Computed values

1. Ga2Cu4Ca3 (C2/m, No. 12): r²SCAN Drude plasma energy ħΩ_p 3.80 eV, RMS Fermi velocity 4.55 ×10⁵ m/s, ρ_0λ product 17.8 ×10⁻¹⁶ Ω m², minimum plasma frequency 3.01 eV, maximum plasma energy ħω_p 4.46 eV, best-axis ρλ 12.8 ×10⁻¹⁶ Ω m²
2. InHgF (P4/nmm, No. 129): r²SCAN Drude plasma energy ħΩ_p 3.15 eV, RMS Fermi velocity 9.34 ×10⁵ m/s, ρ_0λ product 48.3 ×10⁻¹⁶ Ω m², minimum plasma frequency 1.64 eV, maximum plasma energy ħω_p 3.68 eV, best-axis ρλ 37.0 ×10⁻¹⁶ Ω m²
3. ZnRhRuHf (Pmmm, No. 47): r²SCAN Drude plasma energy ħΩ_p 4.60 eV, RMS Fermi velocity 5.30 ×10⁵ m/s, ρ_0λ product 13.1 ×10⁻¹⁶ Ω m², minimum plasma frequency 4.24 eV, maximum plasma energy ħω_p 4.89 eV, best-axis ρλ 11.1 ×10⁻¹⁶ Ω m²
4. ZrPdP (P-62m): r²SCAN Drude plasma energy ħΩ_p 2.83 eV, RMS Fermi velocity 2.68 ×10⁵ m/s, ρ_0λ product 18.4 ×10⁻¹⁶ Ω m², minimum plasma frequency 2.64 eV, maximum plasma energy ħω_p 3.18 eV, best-axis ρλ 17.1 ×10⁻¹⁶ Ω m²